| Compound | Case | Functional | Remark | Segregation energy from its most stable form, off the lattice sites beside an empty Si site, in bulk TiSi2 (negative if bound) (most stable site) [eV] |
|---|---|---|---|---|
| carbon substituted for silicon at the (113) twin boundary in C54-structured TiSi2 | 1 solute atom per 0.72 nm², axes chosen with a < b < c | r²SCAN | not checked against measurements; the solute relaxes over 1 Å off that site | -1.82 |